- aqueous conversion of [Y(C2H7O7P2)(H2O)6]²⁺ (square antiprismatic, singlet, ligand bound by 2 phosphoryl O, protonated at alcohol O and phosphoryl O ×3) to [Y(C2H7O7P2)(H2O)7]²⁺ (dodecahedral, singlet, ligand bound by 1 phosphoryl O, protonated at alcohol O and phosphoryl O ×3), balanced by liquid water; ligand, in any protonation state: 1-hydroxyethane-1,1-diphosphonate: PBE0-D3(BJ)/SMD//B3LYP-D4 with no outer waters (remark: not checked against measurements) standard Gibbs energy change at 25 °C 2.9 kJ/mol
- aqueous conversion of [Fe(C6H9N3O2)(OH)(H2O)3]²⁺ (octahedral, sextet, ligand bound by 1 carboxyl O and 1 ring N, protonated at amine N and ring N) to [Fe(C6H8N3O2)(H2O)3]²⁺ (octahedral, sextet, ligand bound by 1 amine N, 1 carboxyl O and 1 ring N, protonated at ring N), balanced by liquid water; ligand, in any protonation state: L-histidinate: r2SCAN-D4/SMD//B3LYP-D4 with no outer waters (remark: not checked against measurements) standard Gibbs energy change at 25 °C 9.7 kJ/mol
- the aqueous conversion of [Co(C2H4NO2)(OH)(H2O)3]⁺ (octahedral, singlet, ligand bound by 1 amine N and 1 carboxyl O) to [Co(C2H4NO2)(OH)(H2O)3]⁺ (octahedral, quintet, ligand bound by 1 amine N and 1 carboxyl O), ligand, in any protonation state: glycinate: LC-ωPBE-D3(BJ)/SMD//B3LYP-D4 with no outer waters (remark: not checked against measurements) standard Gibbs energy change at 25 °C 37.3 kJ/mol
- aqueous conversion of [Ru(H2PO4)(OH)3(H2O)2] (octahedral, triplet, ligand bound by 1 phosphoryl O, protonated at phosphoryl O ×2) to [Ru(H2PO4)(OH)3(H2O)] (trigonal bipyramidal, singlet, ligand bound by 1 phosphoryl O, protonated at phosphoryl O ×2), balanced by liquid water; ligand, in any protonation state: phosphate: LC-ωPBE-D3(BJ)/SMD//B3LYP-D4 with no outer waters (remark: not checked against measurements) standard Gibbs energy change at 25 °C 5.6 kJ/mol